Task: estimate the ωB97M(2) with measured sublimation enthalpies result for the reaction Ir(C2H4)2Cp(g) + 2 H2(g) → Ir(s) + 5/6 CpH(g) + 11/6 C2H4(g) + 7/6 CH4(g) (remark: the same calculation in ωB97M-V missed its lab check).
Answer: ΔH_rxn(298 K) -0.39 eV

Q: What does HISS give for interstitial-type Ga defect near the boundary of non-crystalline Al2O3 on non-crystalline InGaZn4O7 (4.7 Å into the amorphous Al2O3 from interface 1, bonded to 5 O at charge +3, bonded to 1 Al + 2 O at charge +1) (remark: one site in one model; shallow levels aren't counted)?
A: The Fermi-level-independent charge state in the band gap of amorphous InGaZn4O7 is 3 e.

Task: estimate the HSE06 on r2SCAN geometries result for an O atom (bonded to 1 In, 1 Ga and 2 Zn; 3.41 Å from the defect) at an O vacancy with one H 2.2 Å away (charge -1; as H on metal; the missing O was bonded to 1 In, 1 Ga and 2 Zn; the metals nearest to the vacant site are Ga at 1.7 Å, Zn at 1.8 Å, Zn at 2.3 Å, In at 2.4 Å and Zn at 2.9 Å) in amorphous InGaZnO4 (cooled at 3 K/ps) (remark: such values missed their lab check; a learned potential made the glass; metals trap two of the electrons, and in HSE06 such forms are almost never as stable as charge +1).
Answer: C_Q(¹⁷O) 2.00 MHz

Q: What does r2SCAN+rVV10 give for BCl3 adsorbed on β-Si3N4(0001) with 6.0 Si-H and 6.0 NH per nm² (coverage 0.67 per nm², intact)?
A: The shortest bond length between an B atom of the adsorbate and an N atom of the surface is 1.66 Å, the minimum H-bond length, surface N-H···Cl (H···acceptor distance) is 2.43 Å and the largest adsorption-induced change in B-Cl bond length is 0.123 Å.